With DFT-PBEsol, we obtain for polar orthorhombic (Pca21) ZrO2 with Ba on 3.12% of the cation sites and compensating vacancies on 1.56% of the O sites (biaxially strained (-1%) (111) film, single Zr31BaO63 SQS, coherent polarization reversal by exchange of the polar and nonpolar spacer layers) (remark: the same calculation in r2SCAN+rVV10 missed its lab check; real films switch at far lower fields) a forward intrinsic coercive field (maximum-slope estimate from the switching path) of 8.8 MV/cm and a backward intrinsic coercive field (maximum-slope estimate from the switching path) of 5.0 MV/cm.
Calculations on a slab model of the monoclinic HfO2 (111) surface (P21/c, free-standing, 5 cation layers) (surface cell: 1 × 2, adsorbates: none) with r2SCAN on r2SCAN+rVV10 geometries (remark: not checked against measurements) yield a γ_surf (mean of both faces) of 1.49 J/m^2, a total energy relative to the bulk m-phase (P21/c) of 450.8 meV per cation and an unsigned vacuum potential jump ΔV_vac between opposite faces of 0.00 eV.
Calculations on a Zn atom (bonded to 4 O and 1 H; to 5 O without the defect; 1.80 Å from the defect) at an O vacancy holding two H (charge 0; as two H on metals; the missing O was bonded to 2 In, 1 Ga and 1 Zn; nearest metals Ga at 2.1 Å, In at 2.2 Å, Zn at 2.3 Å, In at 2.5 Å and Zn at 3.2 Å) in amorphous InGaZnO4 with DFT (r2SCAN) (remark: not checked against measurements; a learned potential made the glass; with the core hole its sign may differ) yield a Zn 1s BE shift (initial state only) vs. mean Zn BE of the defect-free film of -0.08 eV and a defect-induced initial-state shift in the Zn 1s binding energy of the same atom of 0.15 eV.
With HSE06 ΔSCF on r2SCAN+rVV10 geometries, we obtain for a Si atom (in SiH3; bonded to 3 H, and to O of the surface) of reacted SiH4 (split into SiH3 (on Al and O) and H (on Al)) on clean α-Al2O3(0001) (areal coverage of 0.73 per square nanometer) (remark: not checked against measurements; other products may be lower) a shift in Si 2p3/2 core ionisation energy relative to silicon attached to 4 H in SiH4 gas of 0.03 eV.
Calculations on the gas-phase dissociative ionization e⁻ + RhH(CO)4 → RhH(CO)3 + CO⁺ + 2 e⁻ with PBE0-D3(BJ)//ωB97X-D3(BJ) (remark: not checked against measurements) yield a minimum energy thermochemically required for the reaction at 0 K of 14.84 eV.
Calculations on the gas-phase dissociation Si(OMe)(OEt) → Si(OMe) + OEt with CCSD(T)//ωB97X-D3(BJ) (remark: not checked against measurements; a structure keeps a stray imaginary mode) yield a bond dissociation energy at 0 K of 4.82 eV.
With HSE06-D3(BJ), we obtain for the band of the symmetric N-H stretch of weakly hydrogen-bonded NH2 bonded to Al (6 modes per cell) at the reacting site before the step N-H* + HfCl4 → N-HfCl3* + HCl on AlN(10-10) with NH2 and H coadsorbed one per site on all first-layer Al and N atoms respectively (cell area 0.9 nm²) (remark: not checked against measurements) a per-cell infrared absorption intensity for light polarized normal to the surface of 3.9 km/mol.
With CCSD(T)//ωB97X-D3(BJ), we obtain for gaseous Ir(CO)2 (name: dicarbonyliridium) (remark: not checked against measurements) an IP_vert of 8.52 eV, an adiabatic electron affinity of 2.15 eV and a vertical electron detachment energy of the anion of 2.81 eV.